## periclase (MgO), nearest-neighbor Ti_Mg–N_O pair, charge +2, spin 1/2, about C2v symmetry, nucleus: O with 1 Ti at 1.98 Å and 5 Mg at 2.14 to 2.28 Å, 2.81 Å from the atom with the most spin, mean of 4 alike
r2SCAN on HSE06 geometries results
remark: in a test radical the isotropic part was over 25% off the all-electron value
Fermi contact hyperfine coupling a_iso of ¹⁷O: -3.41 MHz
anisotropic ¹⁷O hyperfine coupling constant b (A∥ = a + 2b): -3.98 MHz

## the reaction Ni(dmap)2* → Ni(CH3N(CH3)CHCH(CH3)O)(dmap)* + H* on Ni/Si-terminated NiSi(111) precovered with 5.2 Cl per nm², 1.54 nm² cell, dmap: 1-dimethylamino-2-propoxide
optB88-vdW//rev-vdW-DF2 results
remark: the same calculation in rev-vdW-DF2 missed its lab check on clean surfaces' barriers; the layer rearranges into a higher form than its reference, and a lower one may exist; the search may have missed a lower arrangement of the layer
activation energy from the adsorbed reactant: 1.19 eV
energy of the activated complex relative to the reactant in the gas phase: -1.77 eV